Calculated properties

Calculations on CsPbF3 in R3c with r²SCAN, at 0 K, by one route yield a spontaneous polarization P$_s$ of 2.1 μC cm⁻². With r²SCAN+rVV10, at 0 K, by one route, we obtain for WSF4 in I4mm a spontaneous polarization P$_s$ of 80.6 μC cm⁻². Calculations on ScO(OH) in R3m with r²SCAN+rVV10, at 0 K, by one route yield a spontaneous polarization P$_s$ of 44.8 μC cm⁻². Calculations on Bi7Ni2Fe3O18 in P3 with r²SCAN+U, at 0 K, by one route yield a spontaneous polarization P$_s$ of 96.0 μC cm⁻². With r²SCAN+rVV10, at 0 K, by one route, we obtain for K$_5$Ti$_3$O$_6$F$_5$ in P2$_1$/m a spontaneous polarization P$_s$ of 0.0 μC cm⁻². Calculations on MoO$_3$·H$_2$O in P2$_1$ with r²SCAN+D4, at 0 K, by one route yield a spontaneous polarization P$_s$ of 36.0 μC cm⁻². Calculations on Mg$_2$ScNbO$_6$ in R3 with PBEsol, at 0 K, by one route yield a spontaneous polarization P$_s$ of 86.9 μC cm⁻².